When a 2D sheet of Si2Te2I (P-1) (1 layer) is calculated with mTASK, the theoretical bandgap energy is 2.5 eV. When Zr3Pd2Al(110) (P4/mmm) (8.5 Å film) is calculated with HSE06, the theoretical bandgap energy is 0.0 eV.